Computed values

At the r2SCAN+rVV10 level, Li$_{2}$B$_{7}$N$_{5}$H$_{8}$ (space group P1, No. 1) shows a calculated energy gap of 5.09 eV.

At the GW (G₀W₀@r2SCAN) level, CaLi$_{2}$TeI$_{2}$ (space group I4/mmm, No. 139) (start: r²SCAN) shows a calculated energy gap of 4.26 eV.